Cu3NiPt2(001) surface (#141), film thickness 11.0 Å by r²SCAN -> avg. NN distance rNN 2.555 Å, film thickness t from the outermost nuclear positions 9.073 Å, minimum nearest-neighbour distance 2.533 Å
ordered Cd0.8Hg0.2Te(100) surface (#119), film thickness 9.2 Å by HSE06 -> electron affinity (EA) 3.79 eV
Zn6Pt3Ba2 (#157), neutral interstitial H (H_i), pure-element reservoirs, 33-atom supercell by LDA (remark: doubtful: it includes the strain energy of another functional's geometry) -> E_form -0.83 eV
TaZrC2(010) surface (#12), film thickness 8.0 Å by r²SCAN -> calculated band gap 0.00 eV
TaSr2RbO5(100) surface (#71), film thickness 8.0 Å by HSE12s -> electron affinity (EA) 0.92 eV
BaPt4B4 (I4/m), Al substituting for B, 1 in 12 by PBEsol -> ΔE_sub -0.32 eV
MnGa2O4 (manganese gallate) (#12), (110) surface, film thickness 5.7 Å by PET-OMat-S (machine-learned potential) (remark: not the ground state) -> surface energy 0.71 J/m2
Al5Ga3P7As (#160), neutral Ga interstitial (Ga_i), 48 atoms/cell by r²SCAN (remark: doubtful) -> total spin magnetic moment of the cell 0.214 μB, highest spin moment of any atom 0.010 μB
In6Au3Ba3SiGe2 (#42) by WC -> DOS within ~0.4 eV of EF 0.356 states/eV per atom
spinel zinc gallate (#227), substitutional Zr impurity at the Ga site (Zr_Ga), 1/8 substitution by HSE06 -> calculated largest spacing between adjacent energy levels near the Fermi level 3.908 eV, calculated electronic gap between occupied and empty levels 0.000 eV
HfFeAl5 (P4/mmm), Co substituting for Fe, 1 in 4 by mBEEF -> DOS within ~0.4 eV of EF 0.367 states/eV per atom
Zn4CdSe4Te(100) surface (#44), film thickness 8.2 Å by r²SCAN -> electron affinity (EA) 3.67 eV
AlCu2Ni (#160) by PBEsol -> atomic volume 11.9 Å³/atom
Nb3CoS6 (#182) by BEEF-vdW (remark: doubtful: a missing or small moment may come from starting with too little spin, or none) -> DOS within ~0.4 eV of EF 0.516 states/eV per atom
ZrHf5C3N3 (#156), neutral antisite C on the N sublattice (C_N) (site 2 of 3), 36 atoms/cell by r²SCAN -> mean outward displacement of first-shell atoms from the defect site -0.021 Å, max. displacement of host atoms 0.032 Å
TiGeO4 (#109) by r2SCAN+D3(BJ) -> calculated largest spacing between adjacent energy levels near the Fermi level 1.884 eV, calculated electronic gap between occupied and empty levels 1.884 eV
SnPbMgSe3 (#156), neutral Se vacancy defect (Vac_Se) (next to 3 Pb and 3 Sn), 54 atoms/cell by r²SCAN -> mean outward displacement of first-shell atoms from the defect site -0.139 Å, max. displacement of host atoms 0.343 Å
wurtz-stannite HgCu2SiS4 by LAK -> calculated largest spacing between adjacent energy levels near the Fermi level 0.903 eV, calculated electronic gap between occupied and empty levels 0.903 eV
PuOCl (plutonium oxychloride) (#129) by PBEsol+U+SOC -> calculated band gap 2.34 eV
BaZnOS (barium zinc oxysulfide) (#29), (100) surface, film thickness 9.4 Å by r²SCAN -> VBM depth below vacuum 4.44 eV
RbBiF6 (rubidium hexafluorobismuthate) (#148), neutral interstitial O (O_i), pure-element reservoirs, 24-atom supercell by r²SCAN -> E_form 2.35 eV
Nb4AgSnC2 (P-6m2), (11-20) surface, 7.9 Å film by HSE06 -> calculated band gap 0.00 eV
Al3N2As (P3m1), neutral N vacancy (site 3 of 4), 36-atom cell, from the pure elements by PBEsol -> E_form 4.82 eV
Bi2MgTe4 (#166) by HSE06+D3 -> average electron effective mass 0.15 m_0